First-principles data

compound & space group & case & theory & remark & result \\
\hline
O-site Cl in amorphous In-Zn mixed oxide ([In]:[Zn] = 1:3) & - & at an O site originally bonded to Zn at 2.02 Å, In at 2.11 Å, In at 2.11 Å, In at 2.45 Å & HSE06 (relaxed in HSE06) & a learned potential made the glass; not checked against measurements; one site in one model & O-vacancy filling reaction energy vs. ½Cl$_2$ (q$_{empty}$ = 0, q$_{filled}$ = +1, E$_F$ at CBM, favorable below zero) -1.45 eV; O-vacancy filling reaction energy vs. ½Cl$_2$ (q$_{empty}$ = +2, q$_{filled}$ = +1, E$_F$ at CBM, favorable below zero) -0.58 eV \\
SiGe (F-43m) with N on 3.7% of the Si sites (8.7×10²⁰ cm⁻³) & - & ordered alloy, periodic array of neutral dopants, at the undoped r2SCAN lattice, no spin-orbit coupling & LAK on r2SCAN geometries & not checked against measurements & calculated in-gap impurity band centroid above the valence band edge 0.54 eV; calculated low-energy edge of the impurity band in the forbidden gap, measured from the VB top -0.07 eV; calculated in-gap impurity band maximum above the valence band edge 0.96 eV; electron occupancy of the impurity band in the bandgap 50 %; dopant (N) contribution to the in-gap defect band 15 %; in-gap IB weight on the NN atoms of N 39 % \\
gas-phase dissociative electron attachment e⁻ + GeCpCl3 → GeCpCl2 + Cl⁻ & - & - & ωB97M-V//ωB97X-D3(BJ) & not checked against measurements & 0 K thermochemical limit for the reaction 0.36 eV \\
clean CoSi$_2$(111) surface with Si–Co–Si trilayer termination & - & C atom (in C2H5Al; bonded to 3 H and C) of reacted AlEt3 (split into C2H5Al (on Co and Si) and 2 × C2H5 (on Si)), coverage 0.91 per nm² & PBEsol ΔSCF on r2SCAN+rVV10 geometries & its lab check passed, but had no case like this; other products may be lower & C 1s binding energy (referenced to the Fermi level, calibrated to one measured line) 284.38 eV \\
free-standing (001) slab of monoclinic (P21/c) ZrO$_2$ with 6 cation layers & - & with 4 H2O taken up on each face per 27 Å² cell & r2SCAN+rVV10 & this method missed its lab check & surface energy (mean of both faces, relative to the crystal and free H2O at 0 K) -1.04 J/m2; mean H$_2$O uptake energy per molecule, relative to the adsorbate-free film (negative if downhill) -1.200 eV \\
the gas-phase dissociation Sr(allyl)⁺ → Sr⁺ + allyl & - & - & ωB97M-V//ωB97X-D3(BJ) & not checked against measurements & 0 K dissociation energy 2.34 eV \\
Sn_4/(2×2)-O/Ru(0001) (θ_O = 0.25 ML, O at hcp sites) & - & lowest form found, unreacted with the surface & RPBE & the same calculation in r2SCAN+rVV10 missed its lab check & average adatom–adatom binding energy per atom of the cluster, isolated-adatom reference (positive = attractive) -0.09 eV; detachment energy of one atom to an isolated adatom -0.38 eV; average energy per atom needed to remove all atoms of the cluster from the surface to vacuum as free atoms 3.37 eV; energy required to break up into separate 2- and 2-atom clusters on the surface 0.05 eV \\
amorphous In2O3 & - & In atom (bonded to 5 O and 1 H; to 5 O without the defect; 2.34 Å from the defect) at an O vacancy holding one H (charge +1; as H on metal; the missing O was bonded to 3 In; nearest metals In at 2.3 Å, In at 2.7 Å, In at 2.8 Å, In at 2.8 Å and In at 3.6 Å) & LAK on r2SCAN geometries & such values missed their lab check, which had only other elements; a learned potential made the glass & quadrupole coupling constant C_Q of ¹¹⁵In 215 MHz \\
amorphous In-Ga-Zn oxide (In:Ga:Zn = 1:4:1) & - & Ga atom (bonded to 5 O; to 6 O without the defect; 2.36 Å from the defect) at interstitial H (charge -1; as a hydroxyl; nearest metals Ga at 2.4 Å, Ga at 2.5 Å, Ga at 2.9 Å, In at 3.1 Å and Ga at 3.3 Å) & r2SCAN & such values missed their lab check; a learned potential made the glass; metals trap two of the electrons, and in HSE06 such forms are almost never as stable as charge +1 & NQCC C_Q for Ga-71 22.6 MHz; electric field gradient asymmetry parameter 0.26 \\
gas-phase dissociation InBr3(SMe2)⁻ → InBr2(SMe2)⁻ + Br & - & - & ωB97M-V//ωB97X-D3(BJ) & not checked against measurements & 0 K dissociation energy 2.13 eV \\
substitutional Ge on one Si site 4.2 Å below the Si-terminated TaSi$_2$(10$\bar{1}$2) surface & - & - & BEEF-vdW on rescaled rev-vdW-DF2 geometries & the same calculation in rev-vdW-DF2 missed its lab check on pure metals & E$_{sub}$ (Ge replacing Si, solid Ge and Si as references) 0.58 eV \\
pair of neutral Te and I atoms in vacuum & - & lowest electronic state found & scalar-relativistic r2SCAN & - & energy of the highest occupied orbital at an internuclear distance of 2.4 Å -5.08 eV \\
gaseous SnCl2(NH2) & - & name: amidodichlorotin & ωB97M-V//ωB97X-D3(BJ) & not checked against measurements & vertical IP 8.91 eV; adiabatic ionization energy 8.00 eV; VEA 2.58 eV; adiabatic electron affinity (EA_a) 3.41 eV; first VDE of the corresponding monoanion 4.10 eV \\
gaseous NbF2Cl & - & name: chlorodifluoroniobium & binary-encounter-Bethe (BEB) theory on Hartree-Fock orbitals with an ωB97M-V threshold & not checked against measurements; Hartree-Fock's electronic state may differ from DFT's & total electron-impact ionization cross section at 70 eV 8.72 Å²; total electron-impact ionization cross section at 100 eV 8.82 Å²; total electron-impact ionization cross section at 200 eV 7.47 Å²; total electron-impact ionization cross section at 500 eV 4.65 Å²; total electron-impact ionization cross section at 1000 eV 2.89 Å² \\
4H-SiC & - & Ni$_{\mathrm{Si}}$, 4H polytype, charge +1, spin 1/2, on the hexagonal site of Si, about Cs symmetry, nucleus: Si with 4 C at 1.87 to 1.89 Å, 3.13 Å from the atom with the most spin, mean of 2 alike & PBEsol on HSE06 geometries & the isotropic part lacks core polarization & isotropic HFCC of ²⁹Si -13.1 MHz; anisotropic ²⁹Si hyperfine constant b (A∥ = a + 2b) -2.14 MHz \\
the aqueous cleavage of the Si-O bond of SiF3-OB(OH)3⁻ (a cluster model of borosilicate glass) by HF with H3O⁺ & - & 3 further explicit waters, etchant at 1 mol/L, its parts already together, associative path & ωB97M-V/C-PCM//B3LYP-D4 & this method missed its lab check; the change with temperature is unreliable & log₁₀(k$_{TST}$/s⁻¹) per bond (80 °C, [preassociated etchant] = 1 M) 8.5 \\
the gas-phase dissociative ionization e⁻ + SiCl2(OMe) → SiCl2 + OCH3⁺ (rearranged) + 2 e⁻ & - & - & ωB97M-V//ωB97X-D3(BJ) & not checked against measurements & 0 K thermochemical limit for the reaction 10.02 eV \\
low-density amorphous InGaZnO$_4$ (4.75 g/cm³) & - & Ga atom (bonded to 5 O at 1.84 to 2.07 Å), defect-free, quenched sample 5 & r2SCAN & such values missed their lab check; a learned potential made the glass & NQCC C_Q for Ga-71 -9.8 MHz; electric field gradient asymmetry parameter 0.22 \\
clean copper (111) surface & - & ordered monolayer of the phosphonic acid C12H24F3O3P (R-PO(OH)2 → RPO3H* + ½ H2, R = 12,12,12-trifluorododecyl), 4.55 molecules per nm², 1 per cell & BEEF-vdW on rev-vdW-DF2 geometries & not checked against measurements & energy of reaction per attached molecule starting from the unfunctionalised substrate and the gas (negative if downhill) -1.62 eV; work function of the unfunctionalized surface 4.98 eV \\
Si on Mo's site in a stack of amorphous Al2O3 between Mo(110) electrodes with 6.2 more O per nm² & - & in the electrode's outer plane at interface 1, at a site bonded to 6 Mo + 3 O, 8.9×10¹³ per cm² & PBEsol & one site in one model & atoms-in-molecules (AIM) net charge on the silicon atom -0.22 e \\
Σ9 (114)[1-10] symmetric tilt grain boundary in diamond-cubic Ge & - & - & r2SCAN & not checked against measurements; a lower structure may exist; may depend on the cell's size; the boundary is a wide layer & E$_{GB}$ 0.360 J/m2; excess volume per unit area 0.37 Å \\
amorphous mixed oxide of indium, gallium and zinc in the atomic proportions 4:2:3 & - & Ga atom (bonded to 4 O; 2.92 Å from the defect) at interstitial H (charge -1; as a hydroxyl; nearest metals Ga at 2.4 Å, Zn at 2.5 Å, Ga at 2.8 Å, Ga at 2.9 Å and In at 3.0 Å) & r2SCAN & not checked against measurements; a learned potential made the glass; it may ionize in a larger cell; metals trap two of the electrons, and in HSE06 such forms are almost never as stable as charge +1; includes a lasting rearrangement of the glass; without the cell's charged background, about 0.2 eV higher per unit of positive charge; with the core hole its sign may differ & initial-state Ga 1s core-level shift (CLS) from the mean Ga binding energy in the defect-free film 0.12 eV; Ga 1s binding energy shift in the initial-state approximation, relative to the same atom without the defect 0.12 eV \\
Cd-substituted m-phase ZrO$_2$ (P21/c) with a Cd cation fraction of 3.12% and a compensating O-vacancy fraction of 1.56% & - & stress-free, one quasi-random Zr31CdO63 cell & r2SCAN & not checked against measurements & energy relative to the polar orthorhombic Pca2_1 phase -48.8 meV per formula unit \\
N_O in a-Ga$_2$O$_3$ & - & at an O site originally bonded to Ga at 1.90 Å, Ga at 1.90 Å, Ga at 1.98 Å & HISS & a learned potential made the glass; not checked against measurements, and a related check on crystals missed; a single hole may be bound too weakly; one site in one model & charge-state transition level (+1/0) under the CBM 2.69 eV; charge-state transition level (0/−1) under the CBM 1.72 eV; charge-state transition level (+1/0) referenced to the VBM 2.03 eV; charge-state transition level (0/−1) referenced to the VBM 2.99 eV \\
gaseous (hexafluoroacetylacetonato)(vinyltrimethylsilane)copper (Cu(hfac)(vtms)) & - & C atom (bonded to H and 2 C), isolated molecule & HSE06 ΔSCF on r2SCAN+rVV10 geometries & its lab check passed, but lacked some of these elements & E$_B$(C 1s) (E$_{vac}$ = 0, calibrated to one experimental line) 290.73 eV; XPS chemical shift of C 1s vs. C bonded to 4 H in CH$_4$(g) -0.11 eV \\
W native oxide, modeled as a-WO$_3$ with 4.1 OH/nm² & - & reaction HfCp(NMe2)3 → Hf(C5H5)(NMe2)2* + NMe2* (HfCp(NMe2)3 = (cyclopentadienyl)tris(dimethylamido)hafnium), 1.46 nm² cell & rev-vdW-DF2//r2SCAN+rVV10 & not checked against measurements; one patch of a glass that a learned potential made & ΔE, separated reactants → adsorbed products -1.57 eV \\
clean Si$_{0.25}$Ge$_{0.75}$(001) surface with (2×1) periodicity & - & reaction PH3(g) → PH2* + H* (dissociative adsorption) at the two atoms of one dimer (bare Si and bare Si), 2.51 nm² cell & RPBE//r2SCAN+rVV10 & r2SCAN+rVV10 missed its lab check on barriers; one random arrangement of the alloy & E$_a$ from the adsorbed state 0.69 eV; transition-state energy relative to the separated reactants 0.03 eV; backward reaction barrier 1.70 eV \\
InSb & #216 & intrinsic SF on (111), under 3% tensile strain along the plane's normal, counting the work against that constant stress & LDA on r2SCAN geometries & not checked against measurements & fault energy per unit area 32.0 mJ/m² \\
La$_2$CCl & #166 & r2SCAN structure & r2SCAN & - & ρλ along the a axis at constant λ 15.9 ×10⁻¹⁶ Ω m²; ρ₀λ product along c (constant mean free path approximation) 77.4 ×10⁻¹⁶ Ω m²; ρ$_{0λ}$ from the directionally averaged conductivity in the constant-mean-free-path approximation 21.6 ×10⁻¹⁶ Ω m² \\
tetragonal (P42/nmc) ZrO2 with Si on 6.25% of the cation sites and uncompensated vacancies on 1.56% of the O sites & - & stress-free, one quasi-random Zr30Si2O63 cell & LDA & not checked against measurements & one third of the trace of the optical dielectric tensor 5.74 \\
one Pd atom filling a single Sc vacancy 4.9 Å beneath the Al/Sc-terminated (111) facet of Al$_3$Sc & - & - & r2SCAN+rVV10 on rescaled rev-vdW-DF2 geometries & the same calculation in rev-vdW-DF2 missed its lab check on pure metals & E$_{sub}$ (Pd replacing Sc, solid Pd and Sc as references) 1.43 eV \\
the transition state of the gas-phase oxidative addition Ir(EtCp) + H2O → IrH(EtCp)(OH) & - & singlet path & ωB97X-D3(BJ) & - & breaking O–H bond length 1.18 Å; bond order (Mayer) of the O–H bond undergoing cleavage 0.50; incipient Ir–O bond distance 2.09 Å; Mayer bond index for the forming Ir-O bond 0.47; incipient Ir–H bond distance 1.75 Å; Mayer bond index for the forming Ir-H bond 0.52 \\